Computed values

formula & space group & theory & calculated band gap [eV] \\
\hline
M-fergusonite lutetium niobate & - & HSE06 & 5.29 \\
POBrF$_2$ & Pnma & r2SCAN+rVV10 & 5.54 \\